Relaxed structures from a DFT study of C on Si's site at the Si core of the Frank partial of vacancy type in SiC (P63mc)

They can include metastable forms and reference structures, such as a clean host or a free molecule. Learned potentials proposed many of the starting structures, and made any amorphous part.

The defect in the dipole's cell (C361Si359, charge +2), relaxed in r2SCAN:
720
Lattice="15.9459 -19.0004 0.0069 16.0182 19.0004 0.1043 0 0 12.3107" pbc="T T T"
Si 19.473 -8.434 0.048
C 14.195 -6.491 0.049
C 19.486 -6.543 0.069
Si 15.98 -5.932 0.066
Si 21.239 -5.866 0.075
C 16.033 -4.061 0.101
C 21.28 -3.999 0.082
C 10.707 -3.711 0.066
Si 17.794 -3.441 0.106
Si 12.546 -3.338 0.101
C 17.872 -1.568 0.143
Si 21.386 -0.925 0.138
C 8.991 2.867 0.118
C 19.499 3.413 0.149
Si 21.251 3.981 0.141
Si 16.033 4.058 0.147
C 10.69 5.611 0.115
Si 7.12 5.749 0.066
C 21.281 5.838 0.102
C 16.011 5.933 0.119
Si 12.457 6.381 0.117
Si 17.771 6.57 0.111
C 7.129 7.66 0.064
C 12.465 8.263 0.095
C 17.767 8.463 0.088
Si 10.659 8.688 0.085
Si 15.99 9.082 0.089
C 12.689 -1.512 0.182
Si 10.978 -0.87 0.232
Si 16.129 -0.936 0.155
C 16.13 0.929 0.182
Si 19.551 1.545 0.208
Si 14.389 1.552 0.201
C 14.296 3.413 0.158
Si 10.734 3.749 0.152
C 11.042 0.919 0.29
C 21.3 0.903 0.279
Si 9.222 1.025 0.396
Si 6.359 0.229 1.223
C 4.495 -0.358 1.346
C 7.996 -3.321 1.407
C 2.622 -2.902 1.446
Si 4.456 -2.307 1.419
Si 0.8 0.325 1.429
C 25.276 0.448 1.379
C 16.79 -16.752 1.472
C 18.622 -14.198 1.52
C 13.238 -14.04 1.503
Si 15.038 -13.487 1.514
Si 20.411 -13.516 1.547
C 15.044 -11.571 1.543
C 9.732 -11.108 1.519
Si 13.287 -10.825 1.537
C 7.942 -8.395 1.502
Si 11.512 -8.151 1.539
C 6.161 -5.679 1.477
Si 7.968 -5.228 1.462
C 29.059 -2.926 1.548
C 30.899 -0.305 1.546
Si 27.205 0.536 1.498
C 6.353 2.287 1.479
Si 2.673 2.879 1.47
Si 14.954 16.759 1.547
C 20.404 -11.583 1.573
Si 18.609 -10.995 1.561
C 18.599 -9.094 1.579
C 13.265 -8.934 1.554
C 23.924 -8.738 1.601
Si 16.829 -8.458 1.576
Si 22.116 -8.305 1.596
C 16.846 -6.568 1.601
C 22.116 -6.436 1.611
C 11.518 -6.27 1.556
Si 18.609 -5.94 1.611
Si 13.337 -5.835 1.59
Si 23.857 -5.711 1.605
C 18.656 -4.065 1.634
C 13.397 -3.986 1.635
C 23.836 -3.892 1.61
Si 15.18 -3.42 1.645
Si 20.405 -3.408 1.634
Si 9.816 -3.013 1.609
Si 25.47 -2.966 1.554
Si 24.229 -1.1 1.564
C 27.377 2.516 1.571
Si 29.201 3.028 1.58
Si 8.041 3.31 1.631
Si 23.885 3.786 1.581
C 8.032 5.224 1.617
C 23.939 5.63 1.588
Si 25.759 5.998 1.604
Si 9.778 6.102 1.645
Si 20.416 6.503 1.639
C 9.798 7.992 1.627
Si 7.982 8.378 1.605
C 15.119 8.431 1.632
C 20.418 8.384 1.62
Si 23.995 8.717 1.609
Si 13.325 8.952 1.629
Si 18.654 9.076 1.623
C 13.308 10.86 1.606
C 18.638 10.975 1.606
Si 11.501 11.323 1.591
Si 22.2 11.411 1.602
Si 16.855 11.636 1.604
C 11.47 13.26 1.566
C 16.833 13.559 1.584
Si 13.202 14.104 1.574
Si 18.635 14.173 1.577
C 15.274 -1.555 1.69
C 20.503 -1.549 1.665
Si 13.546 -0.915 1.718
Si 18.733 -0.941 1.68
C 13.567 0.927 1.748
C 18.701 0.923 1.732
Si 16.957 1.562 1.72
C 11.68 3.325 1.702
C 22.099 3.348 1.684
C 16.898 3.438 1.689
Si 13.409 3.994 1.692
Si 18.641 4.054 1.683
C 13.371 5.848 1.66
C 18.643 5.928 1.653
Si 15.124 6.542 1.654
C 9.949 -1.18 1.801
Si 11.826 1.509 1.803
Si 22.17 1.508 1.868
C 8.764 -0.069 2.046
C 7.282 -0.56 2.612
Si 24.483 1.277 2.845
Si 7.179 -2.512 2.901
Si 3.572 0.305 2.918
C 14.049 -16.691 3.009
Si 15.885 -16.095 3.016
C 15.919 -14.172 3.048
Si 12.389 -13.298 3.046
Si 8.844 -7.855 3.041
C 8.83 -5.955 3.019
Si 5.31 -4.95 3.008
C 5.342 -3.006 2.968
C 1.722 -0.324 2.957
C 3.591 2.238 3
Si 5.41 2.909 3.027
Si 17.719 -13.554 3.063
C 17.72 -11.635 3.093
C 12.385 -11.388 3.071
Si 15.944 -10.97 3.087
Si 21.265 -10.884 3.121
Si 10.638 -10.573 3.061
C 15.936 -9.075 3.108
C 21.252 -8.993 3.13
C 10.599 -8.684 3.072
Si 14.177 -8.369 3.101
Si 19.471 -8.436 3.126
Si 24.794 -8.033 3.142
C 14.195 -6.491 3.127
C 19.479 -6.547 3.148
C 24.792 -6.155 3.144
Si 15.979 -5.933 3.144
Si 21.229 -5.869 3.15
Si 10.659 -5.575 3.095
Si 26.506 -5.247 3.126
C 10.709 -3.711 3.144
Si 22.98 -3.313 3.14
C 26.479 -3.317 3.112
Si 28.148 -2.318 3.099
C 23.144 -1.415 3.121
C 28.064 -0.267 3.054
Si 29.974 0.361 3.08
C 24.708 3.086 3.102
Si 26.555 3.324 3.117
C 5.387 4.875 3.079
C 26.608 5.24 3.138
Si 7.12 5.749 3.143
Si 23.078 6.319 3.141
C 7.129 7.66 3.141
C 23.079 8.192 3.147
C 10.66 10.586 3.14
C 21.301 10.84 3.144
C 15.967 10.988 3.146
Si 14.168 11.564 3.141
Si 19.535 11.585 3.141
C 14.129 13.509 3.122
C 19.523 13.505 3.121
Si 15.92 14.192 3.118
C 15.883 16.12 3.094
Si 17.722 16.752 3.084
C 16.032 -4.062 3.178
C 21.252 -4.002 3.171
Si 17.793 -3.442 3.18
Si 12.548 -3.338 3.179
C 17.868 -1.569 3.211
Si 16.125 -0.936 3.227
Si 21.344 -0.919 3.214
C 8.991 2.867 3.196
C 14.293 3.413 3.235
C 19.494 3.418 3.227
Si 10.734 3.749 3.229
Si 21.249 3.985 3.214
Si 16.029 4.06 3.224
C 10.69 5.612 3.192
C 21.28 5.841 3.182
C 16.01 5.934 3.197
Si 12.457 6.382 3.194
Si 17.769 6.573 3.188
C 12.466 8.265 3.173
C 17.766 8.465 3.166
Si 10.66 8.693 3.162
Si 21.322 8.95 3.156
Si 15.989 9.083 3.166
C 12.692 -1.512 3.261
Si 10.98 -0.87 3.31
C 16.119 0.929 3.255
Si 14.383 1.552 3.276
Si 19.525 1.55 3.283
C 11.044 0.919 3.368
C 21.265 0.907 3.357
Si 9.223 1.025 3.474
Si 6.359 0.229 4.3
C 4.494 -0.358 4.423
C 25.262 0.459 4.447
C 16.79 -16.751 4.549
Si 7.968 -5.227 4.54
C 7.997 -3.321 4.484
C 2.617 -2.902 4.523
Si 4.454 -2.307 4.496
Si 0.8 0.327 4.504
Si 2.673 2.88 4.548
C 18.622 -14.198 4.598
C 13.238 -14.041 4.58
Si 15.038 -13.487 4.592
Si 20.411 -13.516 4.625
C 15.044 -11.571 4.621
C 9.732 -11.11 4.597
Si 18.609 -10.996 4.64
Si 13.287 -10.825 4.614
C 13.265 -8.934 4.633
C 7.942 -8.396 4.58
Si 11.512 -8.152 4.617
C 11.518 -6.27 4.635
C 6.162 -5.679 4.554
Si 24.215 -1.083 4.621
C 30.9 -0.302 4.619
Si 27.201 0.538 4.567
C 6.353 2.287 4.557
C 27.376 2.515 4.646
Si 14.968 16.761 4.636
C 20.403 -11.584 4.652
C 18.598 -9.094 4.659
C 23.922 -8.739 4.678
Si 16.828 -8.459 4.654
Si 22.114 -8.304 4.673
C 16.842 -6.57 4.681
C 22.114 -6.431 4.688
Si 18.604 -5.942 4.689
Si 13.338 -5.835 4.669
Si 23.851 -5.702 4.677
C 18.643 -4.069 4.718
C 13.399 -3.985 4.714
C 23.836 -3.872 4.688
Si 15.182 -3.42 4.724
Si 20.384 -3.416 4.711
Si 9.816 -3.012 4.686
Si 25.474 -2.955 4.663
C 29.091 -2.919 4.653
C 20.462 -1.559 4.732
Si 29.201 3.028 4.655
Si 8.041 3.31 4.709
Si 23.884 3.787 4.659
C 8.032 5.224 4.695
C 23.939 5.628 4.673
C 13.371 5.848 4.738
C 18.641 5.93 4.731
Si 25.76 5.996 4.681
Si 9.778 6.103 4.722
Si 15.124 6.542 4.732
Si 20.416 6.501 4.719
C 9.798 7.993 4.704
Si 7.981 8.377 4.682
C 15.119 8.431 4.71
C 20.418 8.382 4.699
Si 23.995 8.714 4.688
Si 13.326 8.951 4.707
Si 18.654 9.076 4.702
C 13.311 10.859 4.686
C 18.637 10.975 4.684
Si 11.504 11.311 4.68
Si 22.2 11.411 4.68
Si 16.853 11.637 4.681
C 11.48 13.251 4.673
C 16.83 13.56 4.662
Si 13.213 14.106 4.663
Si 18.633 14.173 4.655
C 15.28 -1.554 4.77
Si 13.549 -0.915 4.797
Si 18.705 -0.94 4.754
C 13.569 0.928 4.829
C 18.667 0.923 4.8
Si 16.937 1.564 4.793
C 11.68 3.325 4.78
C 22.098 3.344 4.758
C 16.892 3.44 4.766
Si 13.409 3.994 4.77
Si 18.636 4.058 4.759
C 9.95 -1.18 4.878
Si 11.828 1.509 4.882
Si 22.131 1.506 4.929
C 8.765 -0.069 5.123
C 7.283 -0.56 5.689
Si 24.48 1.268 5.924
C 5.342 -3.006 6.045
Si 7.179 -2.512 5.978
C 1.722 -0.324 6.034
Si 3.573 0.306 5.995
C 14.052 -16.691 6.085
Si 15.888 -16.094 6.093
C 15.919 -14.172 6.126
Si 17.719 -13.554 6.141
Si 12.388 -13.302 6.123
C 12.383 -11.391 6.149
Si 10.637 -10.577 6.139
C 10.598 -8.687 6.15
Si 8.845 -7.855 6.119
C 8.831 -5.956 6.097
Si 5.31 -4.95 6.085
C 28.084 -0.267 6.124
C 3.592 2.238 6.078
Si 5.41 2.909 6.104
C 17.719 -11.635 6.172
Si 15.944 -10.97 6.165
Si 21.265 -10.883 6.199
C 15.936 -9.075 6.187
C 21.252 -8.99 6.208
Si 14.177 -8.369 6.18
Si 19.471 -8.434 6.204
Si 24.79 -8.041 6.217
C 14.195 -6.491 6.206
C 19.481 -6.542 6.226
C 24.785 -6.158 6.219
Si 15.98 -5.932 6.223
Si 21.229 -5.862 6.226
Si 10.659 -5.575 6.173
Si 26.496 -5.281 6.218
C 10.709 -3.71 6.221
Si 22.984 -3.289 6.218
Si 28.17 -2.295 6.195
C 23.118 -1.392 6.191
Si 29.988 0.365 6.154
C 24.715 3.067 6.187
Si 26.562 3.315 6.193
C 5.387 4.875 6.157
C 26.607 5.231 6.216
Si 7.12 5.748 6.221
Si 23.078 6.31 6.223
C 7.128 7.66 6.219
C 23.078 8.185 6.227
C 17.766 8.464 6.245
Si 10.658 8.689 6.242
Si 21.322 8.948 6.234
Si 15.988 9.083 6.245
C 10.657 10.583 6.223
C 21.302 10.839 6.221
C 15.967 10.988 6.225
Si 14.169 11.564 6.222
Si 19.536 11.584 6.219
C 14.132 13.51 6.208
C 19.523 13.505 6.197
Si 15.923 14.193 6.2
C 15.885 16.121 6.183
Si 17.724 16.753 6.167
C 16.033 -4.061 6.259
C 21.259 -3.988 6.251
Si 17.793 -3.441 6.265
Si 12.548 -3.338 6.257
C 26.457 -3.25 6.256
C 17.874 -1.567 6.302
C 12.692 -1.511 6.338
Si 16.128 -0.935 6.313
Si 21.282 -0.928 6.266
C 16.124 0.93 6.342
Si 19.483 1.552 6.344
C 8.991 2.867 6.274
C 14.293 3.413 6.315
C 19.488 3.417 6.301
Si 10.734 3.749 6.307
Si 21.248 3.971 6.29
Si 16.029 4.06 6.304
C 10.69 5.612 6.27
C 21.28 5.829 6.262
C 16.01 5.934 6.276
Si 12.457 6.381 6.272
Si 17.769 6.572 6.268
C 12.465 8.265 6.251
Si 10.98 -0.87 6.388
C 11.044 0.919 6.447
C 21.193 0.894 6.383
Si 14.385 1.552 6.359
Si 9.224 1.025 6.552
Si 6.359 0.229 7.378
C 4.495 -0.358 7.501
C 16.791 -16.751 7.626
C 6.162 -5.679 7.632
Si 7.968 -5.227 7.617
C 7.997 -3.321 7.561
C 2.623 -2.902 7.601
Si 4.457 -2.306 7.573
Si 0.804 0.327 7.583
C 25.342 0.374 7.557
C 6.353 2.287 7.635
Si 2.674 2.88 7.625
C 18.623 -14.198 7.676
C 13.236 -14.045 7.658
Si 15.038 -13.489 7.67
Si 20.411 -13.516 7.703
C 15.042 -11.572 7.699
C 20.404 -11.582 7.73
C 9.728 -11.118 7.674
Si 18.609 -10.994 7.717
Si 13.285 -10.828 7.692
C 18.6 -9.093 7.737
C 13.264 -8.937 7.711
Si 16.829 -8.458 7.733
C 7.943 -8.397 7.657
Si 22.115 -8.303 7.75
Si 11.512 -8.152 7.695
C 11.518 -6.27 7.712
Si 13.337 -5.835 7.746
Si 23.766 -0.617 7.737
C 30.902 -0.302 7.699
Si 27.257 0.505 7.654
C 27.381 2.497 7.724
Si 29.208 3.024 7.735
Si 23.884 3.753 7.732
C 16.835 13.559 7.74
Si 13.21 14.107 7.748
Si 18.637 14.173 7.732
Si 14.964 16.763 7.727
C 23.921 -8.739 7.756
C 16.846 -6.567 7.759
C 22.116 -6.423 7.764
Si 18.609 -5.938 7.77
Si 23.854 -5.715 7.753
C 18.655 -4.064 7.8
C 13.398 -3.985 7.792
C 23.85 -3.853 7.752
Si 15.18 -3.42 7.803
Si 20.401 -3.408 7.802
Si 25.521 -3.144 7.819
Si 9.816 -3.012 7.763
C 29.062 -2.918 7.755
C 15.278 -1.555 7.85
C 20.498 -1.546 7.844
Si 18.723 -0.94 7.848
Si 8.041 3.309 7.787
C 22.112 3.289 7.825
C 16.896 3.438 7.846
Si 13.409 3.994 7.849
Si 18.64 4.054 7.84
C 8.032 5.224 7.772
C 23.936 5.601 7.755
C 13.371 5.848 7.816
C 18.642 5.927 7.81
Si 25.753 5.986 7.756
Si 9.777 6.101 7.8
Si 15.123 6.541 7.811
Si 20.416 6.497 7.796
C 9.796 7.991 7.782
Si 7.98 8.375 7.76
C 15.118 8.431 7.788
C 20.418 8.379 7.776
Si 23.994 8.714 7.766
Si 13.325 8.95 7.785
Si 18.654 9.075 7.779
C 13.308 10.86 7.765
C 18.639 10.974 7.761
Si 11.501 11.309 7.765
Si 22.2 11.41 7.757
Si 16.856 11.636 7.759
C 11.47 13.26 7.763
Si 13.548 -0.915 7.876
C 13.569 0.928 7.909
C 18.693 0.923 7.897
Si 22.09 1.433 7.92
Si 16.951 1.562 7.883
C 11.68 3.325 7.859
C 9.95 -1.18 7.956
Si 11.828 1.509 7.96
C 8.765 -0.069 8.2
C 7.283 -0.56 8.767
C 5.343 -3.006 9.123
Si 7.18 -2.512 9.056
C 1.724 -0.323 9.112
Si 3.574 0.306 9.073
Si 24.75 1.2 9.129
C 14.056 -16.69 9.166
Si 15.89 -16.093 9.172
C 15.92 -14.171 9.204
Si 17.72 -13.553 9.218
Si 12.386 -13.31 9.202
C 17.72 -11.634 9.249
C 12.378 -11.398 9.226
Si 15.944 -10.97 9.243
Si 10.634 -10.578 9.216
C 10.598 -8.688 9.226
Si 8.844 -7.855 9.196
C 8.83 -5.956 9.174
Si 10.659 -5.575 9.25
Si 5.311 -4.95 9.163
C 28.105 -0.258 9.224
Si 29.998 0.365 9.241
C 3.592 2.239 9.156
Si 5.41 2.909 9.182
C 5.387 4.875 9.235
Si 17.73 16.753 9.242
Si 21.266 -10.88 9.278
C 15.936 -9.075 9.264
C 21.256 -8.983 9.287
Si 14.177 -8.369 9.256
Si 19.473 -8.432 9.282
Si 24.788 -8.044 9.299
C 14.196 -6.491 9.283
C 19.487 -6.541 9.305
C 24.781 -6.161 9.293
Si 15.98 -5.932 9.3
Si 21.238 -5.863 9.311
Si 26.474 -5.278 9.316
C 16.033 -4.061 9.336
C 21.285 -3.993 9.336
C 10.708 -3.711 9.299
Si 17.793 -3.44 9.343
Si 12.547 -3.338 9.335
Si 23.018 -3.311 9.307
Si 28.132 -2.28 9.31
C 23.192 -1.446 9.313
C 24.686 3.01 9.268
Si 26.579 3.304 9.275
C 26.593 5.217 9.295
C 10.689 5.611 9.347
Si 7.12 5.749 9.299
C 21.284 5.822 9.33
Si 23.078 6.31 9.297
Si 17.77 6.57 9.345
C 7.128 7.66 9.297
C 23.078 8.185 9.302
C 12.464 8.264 9.328
C 17.766 8.462 9.322
Si 10.657 8.685 9.319
Si 21.322 8.948 9.31
Si 15.989 9.082 9.322
C 10.654 10.578 9.3
C 21.302 10.839 9.298
C 15.969 10.987 9.302
Si 14.172 11.562 9.299
Si 19.537 11.584 9.296
C 14.139 13.506 9.281
C 19.525 13.505 9.275
Si 15.928 14.192 9.276
C 15.897 16.121 9.257
C 17.874 -1.567 9.381
C 12.691 -1.512 9.416
Si 16.128 -0.936 9.391
Si 21.351 -0.937 9.412
C 16.126 0.929 9.422
Si 19.549 1.544 9.439
Si 14.388 1.552 9.438
C 8.991 2.867 9.351
C 14.295 3.413 9.393
C 19.502 3.409 9.379
Si 10.734 3.749 9.385
Si 21.26 3.96 9.37
Si 16.032 4.059 9.382
C 16.01 5.933 9.353
Si 12.457 6.38 9.35
C 26.303 -3.184 9.479
Si 10.979 -0.87 9.466
C 11.044 0.919 9.524
C 21.313 0.896 9.503
Si 9.223 1.025 9.63
Si 6.359 0.229 10.456
C 7.996 -3.321 10.639
C 4.495 -0.358 10.579
C 16.792 -16.751 10.705
C 13.238 -14.043 10.736
Si 15.039 -13.487 10.747
C 7.943 -8.396 10.734
C 6.162 -5.679 10.709
Si 7.968 -5.228 10.695
C 2.624 -2.902 10.679
Si 4.457 -2.307 10.652
Si 0.805 0.327 10.663
C 25.368 0.32 10.661
C 6.353 2.287 10.712
Si 2.674 2.88 10.703
C 18.623 -14.198 10.753
Si 20.411 -13.515 10.78
C 15.042 -11.572 10.775
C 20.404 -11.582 10.806
C 9.73 -11.114 10.752
Si 18.61 -10.995 10.794
Si 13.285 -10.828 10.77
C 18.6 -9.093 10.813
C 13.264 -8.937 10.786
C 23.924 -8.74 10.835
Si 16.829 -8.458 10.809
Si 22.124 -8.293 10.83
Si 11.512 -8.152 10.771
C 16.846 -6.568 10.835
C 22.136 -6.407 10.843
C 11.518 -6.271 10.789
Si 18.609 -5.939 10.846
Si 13.337 -5.835 10.823
Si 23.888 -5.675 10.842
C 23.99 -3.804 10.832
Si 9.815 -3.013 10.841
C 25.404 -2.973 10.838
C 29.097 -2.921 10.805
Si 24.354 -1.291 10.802
C 30.908 -0.302 10.78
Si 27.268 0.524 10.757
C 27.383 2.507 10.807
Si 29.21 3.028 10.816
Si 23.877 3.776 10.834
C 23.939 5.619 10.823
Si 25.755 5.991 10.842
Si 7.981 8.376 10.839
Si 23.994 8.715 10.842
C 13.311 10.857 10.84
C 18.639 10.973 10.839
Si 11.504 11.307 10.834
Si 22.2 11.411 10.835
Si 16.856 11.635 10.837
C 11.482 13.245 10.817
C 16.836 13.558 10.817
Si 13.215 14.104 10.814
Si 18.637 14.173 10.81
Si 14.974 16.762 10.793
C 18.654 -4.065 10.872
C 13.397 -3.985 10.869
Si 15.18 -3.42 10.88
Si 20.4 -3.412 10.877
C 15.276 -1.555 10.926
C 20.491 -1.554 10.924
Si 18.726 -0.941 10.924
Si 8.04 3.31 10.864
C 11.68 3.325 10.936
C 22.1 3.336 10.919
C 16.901 3.437 10.922
Si 13.41 3.994 10.926
Si 18.646 4.051 10.916
C 8.031 5.224 10.85
C 13.371 5.847 10.893
C 18.644 5.925 10.885
Si 9.777 6.101 10.878
Si 15.124 6.541 10.888
Si 20.418 6.495 10.87
C 9.796 7.99 10.86
C 15.119 8.429 10.865
C 20.419 8.378 10.851
Si 13.326 8.949 10.863
Si 18.655 9.074 10.856
C 9.949 -1.18 11.033
Si 13.547 -0.916 10.953
C 13.568 0.927 10.985
C 18.711 0.922 10.969
Si 11.827 1.508 11.038
Si 16.963 1.562 10.955
Si 22.197 1.496 11.089
C 8.764 -0.069 11.278
C 7.282 -0.561 11.845
Si 7.179 -2.512 12.134
Si 24.507 1.221 12.091
C 14.053 -16.691 12.244
Si 15.887 -16.094 12.25
Si 5.311 -4.95 12.241
C 26.328 -3.271 12.179
C 5.343 -3.006 12.201
C 1.723 -0.324 12.191
Si 3.573 0.306 12.152
C 3.592 2.238 12.234
C 15.919 -14.172 12.281
Si 17.719 -13.554 12.296
Si 12.387 -13.301 12.28
C 17.719 -11.635 12.326
C 12.383 -11.391 12.305
Si 15.944 -10.97 12.32
Si 10.638 -10.575 12.294
C 15.936 -9.075 12.341
C 10.598 -8.685 12.303
Si 14.177 -8.369 12.333
Si 8.844 -7.855 12.273
C 8.83 -5.955 12.252
Si 10.658 -5.575 12.327
Si 26.48 -5.221 12.337
Si 28.103 -2.312 12.3
C 23.207 -1.432 12.336
C 28.092 -0.262 12.296
Si 29.986 0.361 12.32
Si 5.41 2.909 12.26
C 24.712 3.052 12.329
C 5.387 4.875 12.312
C 15.894 16.12 12.332
Si 17.728 16.752 12.32
Si 21.266 -10.881 12.353
C 21.255 -8.987 12.359
Si 24.794 -8.036 12.373
C 24.792 -6.16 12.372
Si 23.02 -3.318 12.375
Si 26.557 3.316 12.355
C 26.605 5.233 12.372
Si 23.077 6.319 12.374
C 23.079 8.191 12.379
Si 21.322 8.949 12.387
C 10.658 10.578 12.372
C 21.301 10.84 12.376
C 15.969 10.987 12.379
Si 14.171 11.562 12.375
Si 19.536 11.584 12.374
C 14.136 13.506 12.355
C 19.524 13.505 12.353
Si 15.925 14.191 12.352
